DFT results

hybrid DFT (HSE06) run on rhombohedral Sb2Te3, cell and ions relaxed in r2SCAN+rVV10 finished: calculated smallest direct band-gap energy Eg,dir = 0.43 eV